First-principles data

compound; space group; case; theory; remark; conduction-band effective mass [m0]
PbAs2S4; Pnma; under 1.5 GPa; mBJ; -; 0.33
InGaPAs; I212121; -; PBE; doubtful: the gap is so narrow that the bands may be inverted; 0.02